DFT (r2SCAN) predicts that VFe4AlSi2 (space group #160) has an atomic volume of 10.7 Å3/atom.
DFT-PBEsol gives Pt2Cu2Ga (space group #166) a C33 of 304.7 GPa, a C44 of 40.42 GPa, a Poisson's ratio (Voigt–Reuss–Hill average) of 0.363, a longitudinal sound speed in the polycrystalline material of 4.337 km s⁻¹, a polycrystalline transverse sound velocity of 2.010 km s⁻¹ and a θ_D^el of 281.9 K.
DFT (r2SCAN) predicts that Ta2Ag9Ni (space group #123) (remark: doubtful) has an E_form of 0.51 eV per atom.
SOGGA gives Sr2OsZnO6 (space group #12) a D(E) averaged from about 0.2 eV below to about 0.2 eV above E_F of 0.409 states/eV per atom, a spin polarisation near the Fermi level of 91.54 % and a largest local spin magnetic moment μ_spin of 1.279 μ_B.
DFT-PBEsol gives AuZn5 (space group #11) an atomic volume of 14.6 Å3/atom.
PBEsol+DMFT predicts that TiNb2TaC4 (space group #10) (strained +3.6% in shear between [100] and [010]) has a computed band gap of 0.00 eV.
hybrid DFT (HSE06) predicts that LaTaO4 (space group #61) (under biaxial strain of +2.4% in the (001) plane) has a conduction-band effective mass of 0.73 m0.
MACE-MPA-0 (machine-learned potential) gives Fe5Co2 (space group #12) (+1.5% uniaxial deformation along [010]) an atomic volume of 11.8 Å3/atom.
DFT (r2SCAN) gives ZrMnRh2 (space group #123) a D(E) averaged from about 0.4 eV below to about 0.4 eV above E_F of 0.305 states/eV per atom and a largest local spin magnetic moment μ_spin of 4.050 μ_B.
r2SCAN+D3(BJ) predicts that C4H12CuN2O4 (space group P21/c) (remark: doubtful: two programs disagree under rVV10) has a conduction-band effective mass of 4.80 m0.
hybrid DFT (HSE06) gives Li4OBr2 (space group #139) (under biaxial strain of +1% in the (110) plane) an a-axis lattice constant of 3.913 Å, a unit-cell parameter c of 13.94 Å, a density of 3.169 g cm⁻³, a mean distance to the closest neighbouring atom of 2.153 Å, a minimum first-shell coordination distance d_min of Li of 1.882 Å and a d_max from Li to its first coordination shell of 1.957 Å.
DFT-PBEsol gives CaRuC (space group #129) an atomic volume of 18.5 Å3/atom.
r2SCAN+rVV10 gives CdPb2Br6 (space group #166) a hole effective mass (harmonic mean over directions) of 1.212 m0.
MS-PBEl gives Zr3As4 (space group #220) (-1.6% uniaxial deformation along [001]) a D(E) averaged from about 0.4 eV below to about 0.4 eV above E_F of 0.247 states/eV per atom.
DFT-PBEsol predicts that AgPtCu2 (space group #13) (under biaxial strain of +2% in the (001) plane) has an atomic volume of 14.1 Å3/atom.
DFT (r2SCAN) predicts that CoAgCuAl (space group Pmmm) (remark: doubtful: a missing or small moment may come from starting with too little spin, or none) has a density of 8.229 g cm⁻³, a mean distance to the closest neighbouring atom of 2.558 Å, an a-axis lattice constant of 3.612 Å, a b of 3.623 Å, a unit-cell parameter c of 3.968 Å and a mean Co-site bond distance (CN = 12) of 2.642 Å.